Simulation summary

According to DFT (PBE), ordered In<sub>0.25</sub>Ga<sub>0.75</sub>As<sub>0.5</sub>Sb<sub>0.5</sub> (P3m1) (remark: doubtful: the cell and its end members may not have kept one structure) has an enthalpy of mixing ΔH<sub>mix</sub> from the P3m1 end members Ga<sub>2</sub>AsSb and In<sub>2</sub>AsSb of 35.86 meV atom⁻¹.